Formula, Space group, Case, Functional, Lowest q = 0 optical phonon frequency ν_opt (minus sign if imaginary) [cm^-1]
Al4P3As, "Amm2, orthorhombic", under biaxial strain of -1.2% in the (001) plane, PET-OMat-S (machine-learned potential), 76.32
Ba3SnTi2O9, Cmmm, -, MACE-MPA-0+D3(BJ) (machine-learned potential), -238.2